tetragonal LiCu2VSe4 (No. 111); HSE; ΔEf: -0.78 eV per atom
monoclinic ordered Zr2Fe2Al0.5Ga0.5 (No. 12); r²SCAN; ΔEf: -0.14 eV per atom
tetragonal Ta2Pt2In (No. 139); r2SCAN+SOC (remark: doubtful: it includes the strain energy of another functional's geometry); ΔEf: -0.48 eV per atom
InGa2As3 (C222); GGA-PBEsol; ΔEf: -0.26 eV per atom
rhombohedral RbKO (No. 166); r²SCAN; ΔEf: -1.14 eV per atom
PbCdSn2Te3Se (Pmmm); PET-MAD-S 1.6 (machine-learned potential); ΔEf: -0.40 eV per atom
tetragonal Ag8In (No. 139); GGA-PBEsol; ΔEf: -0.03 eV per atom
orthorhombic La2Cu2Sn (No. 71); HSE; ΔEf: -0.48 eV per atom
L10 ZnPt; r2SCAN-L; ΔEf: -0.58 eV per atom
tetragonal Li2HgSiSe4 (No. 121); rMS-RPBEl; ΔEf: -0.71 eV per atom
hexagonal Zr6BSi2 (No. 189); HSE (remark: doubtful: it includes the strain energy of another functional's geometry); ΔEf: -0.70 eV per atom
MgSnP2 (I-42d); GGA-PBEsol; ΔEf: -0.29 eV per atom
tetragonal Mo3Si4 (No. 139); r2SCAN+rVV10+SOC; ΔEf: -0.43 eV per atom
trigonal CdBeZn2S4 (No. 156); GGA-PBEsol; ΔEf: -0.78 eV per atom
monoclinic B4N3P (No. 6); r²SCAN; ΔEf: -0.60 eV per atom
tetragonal CdGaSn2 (No. 123); HSE (remark: doubtful: it includes the strain energy of another functional's geometry); ΔEf: 0.13 eV per atom
MgZr2Rh (P4mm); MS-B86bl; ΔEf: -0.41 eV per atom
trigonal Fe5In (No. 164); r²SCAN; ΔEf: 0.08 eV per atom
tetragonal Ta2VC3 (No. 129); PET-OMat-S (machine-learned potential); ΔEf: -0.55 eV per atom
SrAuZn2Sn (Imm2); PET-MAD-S 1.6 (machine-learned potential); ΔEf: -0.47 eV per atom
monoclinic BaSr2Cu6Ga3 (No. 12); GGA-PBEsol; ΔEf: -0.23 eV per atom
cubic Ba2AuP (No. 225); r2SCAN+D3(BJ); ΔEf: -1.07 eV per atom
rhombohedral ordered Ga1.5Al1.5BSb4 (No. 160); HSE (remark: doubtful: it includes the strain energy of another functional's geometry); ΔEf: 0.01 eV per atom
monoclinic B5N2PAs2 (No. 8); GGA-PBEsol; ΔEf: -0.11 eV per atom